Computed values

formula  symmetry  theory  result
Ba₂MgGe₂  P4/mbm  r2SCAN meta-GGA  calculated band gap 0.00 eV
HfTe₃  Pmmn  rev-vdW-DF2  net magnetic moment 0.00 μB per atom
PaFeSb  F4̄3m  r2SCAN meta-GGA  largest atomic moment 0.77 μB; magnetisation 0.00 T
Ti5AlC3H  R3m  r²SCAN+rVV10  formation energy -0.84 eV per atom
MgPdCl5  P-1  r²SCAN+rVV10  net magnetic moment 0.00 μB per atom
AuTl  Fm-3m  r²SCAN+rVV10  volume 24.3 Å³ per atom
Y₃NiPt  R3  r2SCAN meta-GGA  formation energy -0.70 eV per atom
MgAl₂Te₂S₂  P3̄m1  r2SCAN meta-GGA  mean electron effective mass 0.35 electron masses
BaCu₈As₄  I4/m  r2SCAN meta-GGA  width of the hyperbolic range of photon energy 0.00 eV; chroma C* 2; lightness L* 72; redness a* -2; yellowness b* -1; least plasma energy over polarisations 2.47 eV
Ca₃Sb₂  P3̄m1  r²SCAN, averaged at 300 K  mean hole mass 0.46 mₑ
Mo2P3  P-6m2  r2SCAN meta-GGA  density 6.07 g/cm³; energy above competing phases 10 meV/atom; cohesive energy 4.89 eV/atom; states at Fermi level 0.18 per eV per atom
ordered Cs₀.₅Na₀.₅Hg₂  P6/mmm  r2SCAN meta-GGA  formation energy -0.30 eV per atom